formula; space group; case; theory; remark; result
In₅N₄P; R3m; -1% uniaxial strain along [11-20]; r²SCAN; -; mean transverse strain 0.310 %
HfPtS₄; P1; at 1.5 GPa; r2SCAN+D3(BJ); -; volume 19.9 Å³/atom
Al₄N₃P; Cm; -; PBEsol; doubtful: the gap is so narrow that the bands may be inverted; mean electron mass 0.26 m_e
Co2TiSi2; I4/mmm; -; PET-OMat-S (machine-learned potential); -; lowest optical phonon at the zone centre (negative if imaginary) 156.0 cm⁻¹
CaYCo; Cmcm; spins ferromagnetic; MS0; -; net moment 0.25 μB/atom
L12 CrPt3; Pm-3m; -; vdW-DF-cx; -; elastic Debye temperature 336.3 K
CdSbTe2Cl; C2/m; -; HSE12; -; "calculated smallest direct gap 1.645 eV; hole mass (harmonic mean over directions) 0.422 m_e; shear modulus (Hill average) 11.51 GPa; Young's modulus (Hill average) 29.10 GPa; Poisson's ratio (Hill average) 0.264; longitudinal speed of sound in a polycrystal 2.576 km/s"
C₁₃H₆F₄O₄S; P2₁2₁2₁; -; LDA; -; calculated band gap 2.58 eV
Cs₄KCuO₂Te; P4/mmm; -; r²SCAN; -; bulk modulus 20 GPa
Zn₆S₂Te₃Se; P1; -; BEEF-vdW; -; hole mass (harmonic mean over directions) 0.270 m_e
cubic K₂TeCl₆; Fm3̄m; -; HSE06@PBE; -; calculated band gap 3.21 eV
CO2-III; Cmce; -1.2% uniaxial strain along [100]; HSE06+D3; -; "calculated smallest direct gap 8.785 eV; hole mass (harmonic mean over directions) 2.968 m_e"